Formula; Space group; Theory; Heat of formation [eV atom⁻¹]
GaCuRhCa2; Imm2; DFT-PBEsol; -0.45
AuPt2Y2Ca; I4mm; DFT-HSE06; -1.09